First-principles data

ScInO3 (R32), substitutional mercury on the indium site, 1 in 8 by PBE => energy of substitution 4.65 eV
CdHg3Te4 (P-43m) by PBE+D3 => alloy formation enthalpy from the F-43m parent compounds CdTe and HgTe 3.562 meV per atom